First-principles data

GLLB-SC predicts that In5N8Y3 (Cmm2) (under biaxial strain of +2.4% in the (001) plane) (remark: doubtful) has a directionally averaged hole effective mass (harmonic mean) of 0.568 m_e.

SCAN predicts that S2Zr (Pca21) (remark: doubtful: it includes the strain energy of another functional's geometry) has a formation energy of -1.71 eV per atom. In the lab, S2Zr (P-3m1) shows a formation enthalpy of -135.3 kcal/mol (298 K).

PET-OMat-S (machine-learned potential) gives WMoGeSi3 (Amm2) a cell volume per atom of 14.0 Å^3/atom.

rev-vdW-DF2 predicts that ordered In0.6Ga0.4P0.4As0.6 (R3m) (at a pressure of 1 GPa) has a cell volume per atom of 25.6 Å^3/atom.

r²SCAN predicts that HfNbO8Ti2 (Cm) has a theoretical bandgap energy of 0.00 eV.

optB88-vdW predicts that ordered Mg0.5Cd0.5Sn0.5Ge0.5O3 (R3) (under biaxial strain of -1.5% in the (0001) plane) has an electron band mass of 0.25 m_e.

DFT-LDA gives Fe2O6SrZr (P4/mmm) (at a pressure of 3 GPa) a net spin moment of 0.31 μ_B/atom.

GGA-PBEsol predicts that a freestanding sheet of PPbTe3 has a unit cell dimension a of 7.322 Å, a nearest-neighbor distance averaged over all atoms of 2.581 Å and an out-of-plane distance between the outermost atoms of 3.654 Å.

DFT-LDA predicts that ordered Ga0.25Al0.75N (Cm) (under biaxial strain of -0.75% in the (001) plane) has a cell volume per atom of 10.3 Å^3/atom.

DFT-LDA predicts that S6SeZn7 (Imm2) has a theoretical smallest valence-to-conduction band gap at the same k-point of 2.037 eV.

PET-MAD-S 1.6+D3(BJ) (machine-learned potential) predicts that GaIn2N3 (Cm) ([001] axis strained uniaxially by +2.4%) has an E_strained − E_unstrained of 4.281 meV/atom and a uniaxial stress (+ tensile, − compressive) of 4.170 GPa.

GGA-PBEsol predicts that NbO6ScSr2 (P4/mmm) has a cell volume per atom of 13.1 Å^3/atom.

DFT-LDA predicts that Al2HfMgO6 (R32) has a cell volume per atom of 9.1 Å^3/atom.

GGA-PBEsol predicts that ordered AgAl0.5In0.5Te2 (I-4) has a directionally averaged hole effective mass (harmonic mean) of 0.179 m_e.

r²SCAN predicts that MnOPdSe (Cm) has a N(E) within ~0.4 eV of EF of 0.457 states/eV per atom and a largest atomic spin magnetic moment of 3.502 Bohr magnetons.

GGA-PBEsol gives CHfNZr (P2/m) ([001] axis strained uniaxially by -1%) a first-shell N bond distance (max.) of 2.302 Å and a mean transverse strain ε_trans of 0.228 %.